Simulation summary

AK13 run on HgRhF6 [R-3] finished: max. atomic spin moment ms = 0.668 μB
MGGAC run on K2IrCl2Br4 (001) [C2/m], 11.7 Å film finished: max. atomic spin moment ms = 0.706 μB
DFT-r2SCAN run on Cs4HF3 [Pm-3m], O substituting for F, 1 in 12 (remark: doubtful) finished: max. atomic spin moment ms = 0.954 μB
DFT-PBEsol run on MnNiV2O7 [C2] (remark: not the ground state) finished: max. atomic spin moment ms = 3.813 μB, Ni2V2O7–Mn2V2O7 mixing energy (C2/m endmembers as reference) = -3.956 meV atom⁻¹
HISS run on InMnVF6 (11-20) [P312], 8.2 Å film finished: max. atomic spin moment ms = 4.493 μB
DFT-r2SCAN run on Mn2FeSi [I4/mmm] (remark: doubtful: the cell may not be fully relaxed) finished: max. atomic spin moment ms = 3.176 μB
DFT-HSE06 run on InMnF3 [C2/m], (100) surface, 16.2 Å film (remark: not the ground state) finished: max. atomic spin moment ms = 4.399 μB
DFT-r2SCAN run on Ni2PtF8 [C2/m] (remark: not the ground state) finished: max. atomic spin moment ms = 1.742 μB
r2SCAN+rVV10 run on gamma-manganese dioxide (001) [C2/m], 15.0 Å film (remark: not the ground state) finished: max. atomic spin moment ms = 2.682 μB
DFT-HSE06 run on BaCaCoN2 [C2/m] finished: max. atomic spin moment ms = 1.033 μB
DFT-PBEsol run on V2TiO5 (001) [Cmcm], 4.9 Å film (remark: doubtful: the result may have an error that comes from the set-up or the analysis) finished: max. atomic spin moment ms = 1.275 μB
HSE12 run on SmNi2Ge2 (100) [I4/mmm], 4.1 Å film (remark: doubtful: the result may have an error that comes from the set-up or the analysis) finished: max. atomic spin moment ms = 5.833 μB
sX-LDA run on Fr3FeF6 [Fm-3m] finished: max. atomic spin moment ms = 4.595 μB
DFT-PBEsol run on LiMnPO5 [P-1] finished: max. atomic spin moment ms = 2.230 μB
HISS run on Mn4N3 [I4/mmm] finished: max. atomic spin moment ms = 3.872 μB
DFT (LDA) run on Tl2ReCl6 [Fm-3m] (remark: not the ground state) finished: max. atomic spin moment ms = 2.056 μB
DFT-PBEsol run on CoCu7 (010) [P21/m], 5.0 Å film (remark: doubtful: the result may have an error that comes from the set-up or the analysis) finished: max. atomic spin moment ms = 1.721 μB
PBEsol+U+SOC run on LiCrSe2 [R-3m], (11-20) surface, 11.0 Å film finished: max. atomic spin moment ms = 3.521 μB, maximum on-site orbital magnetic moment (absolute value) = 0.019 μB
LDA+U run on SrAgCrTe3 (010) [P21/m], 8.4 Å film finished: max. atomic spin moment ms = 3.580 μB
HLE17 run on perovskite InCrO3 (001), 5.2 Å film (remark: not the ground state) finished: max. atomic spin moment ms = 3.008 μB
vdW-DF-C09 run on Ba2LaRuO6 [P-1], Mg substituting for La, 1 in 4 (remark: not the ground state; doubtful: differences from other cells or methods may come from unequal k-meshes, smearings or other settings) finished: max. atomic spin moment ms = 1.714 μB
TPSS run on Mg15PTe16 [R3m] finished: max. atomic spin moment ms = 0.279 μB
DFT-HSE06 run on Ca2Al2O5 [Ima2], Mo substituting for Al (6-fold site), 1 in 8 (remark: doubtful: two programs disagree under PBEsol) finished: max. atomic spin moment ms = 1.810 μB
optPBE-vdW run on Cs2KMoBr4Cl2 [I4/mmm] finished: max. atomic spin moment ms = 2.446 μB
DFT-r2SCAN run on Zr3O2, (10-11) film, about 12 Å thick, with Ti for the outermost Zr finished: max. atomic spin moment ms = 0.425 μB
r2SCAN+D4 run on KZnB3O6 [P-1], substitutional bismuth on the zinc site (BiZn), 1 in 4 (remark: doubtful: differences from other cells or methods may come from unequal k-meshes, smearings or other settings) finished: max. atomic spin moment ms = 0.179 μB
DFT (LDA) run on Ta2VO6 [C2/m] finished: max. atomic spin moment ms = 2.544 μB
DFT-HSE06 run on CmO2 [Fm-3m] finished: max. atomic spin moment ms = 5.878 μB
PBEsol+U run on MnB2TiO6 [R-3] finished: max. atomic spin moment ms = 4.667 μB
HSE03 run on NaCrSe2 [R3m] finished: max. atomic spin moment ms = 3.169 μB [experiment: NaCrSe2 (R-3m): ordered moment = 2.36 μB (for Cr, powder neutron diffraction)]
HSE03 run on MoGaO4 (110) [I41md], 4.6 Å film finished: max. atomic spin moment ms = 0.531 μB
DFT (LDA) run on TiVAl2, (100) film, about 8 Å thick ({110} on the underlying tetragonal axes), with Tl for the outermost Al (remark: doubtful) finished: max. atomic spin moment ms = 0.001 μB